DFT results

Crystal, System, Theory, Remark, Result
the reaction Co(CH3CH(CH3)NC(CH2)NCH(CH3)CH3)* → Co* + CH3CH(CH3)NC(CH2)NCH(CH3)CH3* on Co/Si-terminated CoSi2(110), -, optB88-vdW//rev-vdW-DF2, "the same calculation in rev-vdW-DF2 missed its lab check; the saddle has no imaginary mode on a rigid slab; the barrier may be too low, as DFT didn't follow the whole path", activation energy (Ea) relative to the adsorbed reactant state 0.74 eV
reaction MoCp(NO)* → Mo(NO)* + (Cp)* on Mo(111), -, rev-vdW-DF2, this method missed its lab check, activation energy (Ea) relative to the adsorbed reactant state 0.56 eV
reaction Ir(MeCp)(cod)* → Ir(cyclo[C(CH2)CHCHCHCH])(cod)* + H* on Ir(111) precovered with 5.6 CO per nm², "1.61 nm² cell, cod: 1,5-cyclooctadiene", optB88-vdW//rev-vdW-DF2, the same calculation in rev-vdW-DF2 missed its lab check on clean surfaces' barriers, "activation energy (Ea) relative to the adsorbed reactant state 0.88 eV; change in transition-state energy from the clean surface, with both energies relative to the gas 0.20 eV"
reaction Al(CH3)2(Cp)* → Al(CH3)(Cp)* + CH3* on Al-terminated Ni2Al3(10-11), -, optB88-vdW//rev-vdW-DF2, "the same calculation in rev-vdW-DF2 missed its lab check; an adsorbate's ring lies on the surface, and has nearly left its metal", activation energy (Ea) relative to the adsorbed reactant state 0.51 eV
the reaction Rh(CH2CHCH2)(CO)2* → Rh(CO)2* + CH2CHCH2* on Rh(111) precovered with 9.9 H per nm², 1.01 nm² cell, RPBE//rev-vdW-DF2, "the barrier may be too high, as the path starts above the reactants' lowest state", "activation energy (Ea) relative to the adsorbed reactant state 1.66 eV; transition-state energy relative to the gas-phase reactant 0.34 eV; change in transition-state energy from the clean surface, with both energies relative to the gas 1.04 eV"
reaction Ru(Me-amd)2(CO)2* → Ru(CH3NC(CH3)NCH2)(Me-amd)(CO)2* + H* on Ru(0001) precovered with 15.7 Zn per nm², "1.59 nm² cell, Me-amd: N,N'-dimethylacetamidinate", rev-vdW-DF2, this method missed its lab check on clean surfaces' barriers, activation energy (Ea) relative to the adsorbed reactant state 1.30 eV; transition-state energy relative to the gas-phase reactant 0.71 eV
bond scission in adsorbed SiFCH₃ yielding SiCH₃* + F* on the Ni/Si termination of NiSi(010) (Miller indices for b < a < c), -, optB88-vdW//rev-vdW-DF2, the same calculation in rev-vdW-DF2 missed its lab check, activation energy (Ea) relative to the adsorbed reactant state 0.26 eV
"H₂(ads) → 2 H(ads) on Si-terminated Mo₃Si(110), Si precoverage 8.9 nm⁻²", 1.35 nm² surface supercell, rev-vdW-DF2, this method missed its lab check on clean surfaces' barriers; DFT didn't follow the whole path, activation energy (Ea) relative to the adsorbed reactant state 0.41 eV; reverse reaction barrier with respect to separately adsorbed products 1.14 eV; transition-state energy relative to the gas-phase reactant 0.34 eV
surface step Al(CH₃)Cl₂* → AlCl₂* + CH₃* on aluminum/copper-terminated θ-CuAl₂(101), -, RPBE//rev-vdW-DF2, -, activation energy (Ea) relative to the adsorbed reactant state 0.55 eV; transition-state energy relative to the gas-phase reactant -0.02 eV
the reaction cyclo[CH2CH2CH2CHCHCH]* → chd* + H* on Al/Ru-terminated RuAl(110), "chd: 1,3-cyclohexadiene", rev-vdW-DF2, this method missed its lab check, activation energy (Ea) relative to the adsorbed reactant state 0.19 eV
the reaction SiH3Br* → SiH2Br* + H* on Si/Ti-terminated C54-TiSi2(131) (axes a < b < c), -, r2SCAN+rVV10//rev-vdW-DF2, the same calculation in rev-vdW-DF2 missed its lab check; it probably has a faster way to split, activation energy (Ea) relative to the adsorbed reactant state 0.01 eV; transition-state energy relative to the gas-phase reactant -1.70 eV
"surface step Al(CH3)2(C5H5)* → Al(CH3)(C5H5)* + CH₃* on NiAl(110), Al/Ni-terminated", -, rev-vdW-DF2, "this method missed its lab check; an adsorbate's ring lies on the surface, and has nearly left its metal", activation energy (Ea) relative to the adsorbed reactant state 0.38 eV